Calculated properties

Within r²SCAN+rVV10, a nanosheet of Au3 O6 Tl1 [C2/m, no. 12] (1-layer slab) is found to have a cleavage energy of 0.58 J/m2. Bi substituting for Pd in B2 PdAl [Pm-3m] (1 in 16) was studied in DFT-HSE06 (remark: doubtful), where its substitution energy equals 4.28 eV. Within DFT-r2SCAN, Br substituting for Se in a sheet of SnZnSSe (11.1% Br) (remark: doubtful) is found to have a net spin moment of the cell of 0.500 μB and a largest spin moment on one atom of 0.035 μB. Tin on the gallium site in C2 Ga1 V3 [P63/mmc, no. 194] (on 1 of 8 sublattice sites) was studied in r²SCAN+SOC, where its density of states within about 0.4 eV of the Fermi level equals 0.546 states/eV per atom.